Interstitial hydrogen in K<sub>2</sub>TiO<sub>3</sub> (Cmcm) (in the growth that favours it most) was studied in r²SCAN with HSE06 band edges, where its formation energy with the Fermi level at midgap equals 0.85 eV.